orthorhombic BaNi2P4 by r2SCAN → mass density 5.12 g/cc, E_compound − E_competing phases -16 meV atom⁻¹, energy of cohesion 4.31 eV per atom, DOS at EF 0.27 per eV per atom
calcia (No. 194) by HSE06 → calculated band gap 5.30 eV; vs lab value: CaO (NaCl type, Fm-3m): band gap = 7.0 eV (approximate value)
HgGe3Si4As2 (C2) by r²SCAN+rVV10 → mass density 5.09 g/cc, E_compound − E_competing phases 96 meV atom⁻¹, energy of cohesion 3.78 eV per atom
KNaSb2Se4 (No. 2) by r²SCAN+rVV10 → magnetization M 0.00 Bohr magnetons per atom
SiO(SO3) (No. 33), gap: G0W0 by G0W0@r²SCAN → calculated G0W0 direct quasiparticle gap 8.92 eV
Pt2TiO6 (Pbcn), (311) surface by r²SCAN+U → surface energy σ 1.66 J m⁻²
Ta2O3 (No. 148) by r2SCAN → mass density 10.00 g/cc, E_compound − E_competing phases 17 meV atom⁻¹, energy of cohesion 7.48 eV per atom
ZnGa4Se5 (No. 164) by r2SCAN → shear modulus 14 GPa, Young's modulus of elasticity 35 GPa
NiTiTe3 (R-3) by r2SCAN → magnetization M 0.03 Bohr magnetons per atom
bismuth oxysulfide (No. 58) by r²SCAN+rVV10 → magnetization M 0.00 Bohr magnetons per atom
La2NdGa3Al2O12(001) surface (No. 142) by r2SCAN → surface energy σ 1.42 J m⁻²
AgBe2AlO4 (No. 166) by r2SCAN → average volume per atom 8.8 Å³/atom